Q: What does LAK give for LiNi2Si (No. 225) (r2SCAN structure)?
A: The ballistic conductance per area (across the (001) plane) is 1.13 ×10¹⁵ S/m², the ballistic conductance per area (across the (110) plane) is 1.17 ×10¹⁵ S/m² and the ballistic conductance per area (across the (111) plane) is 1.22 ×10¹⁵ S/m².

Q: What does TASK give for W2CoB2 (No. 71) (remark: not checked against measurements)?
A: The ballistic conductance per area (across the (001) plane) is 0.552 ×10¹⁵ S/m², the ballistic conductance per area (across the (100) plane) is 0.735 ×10¹⁵ S/m², the ballistic conductance per area (across the (010) plane) is 0.819 ×10¹⁵ S/m², the ballistic conductance per area (across the (110) plane) is 0.750 ×10¹⁵ S/m², the ballistic conductance per area (across the (101) plane) is 0.709 ×10¹⁵ S/m² and the ballistic conductance per area (across the (011) plane) is 0.751 ×10¹⁵ S/m².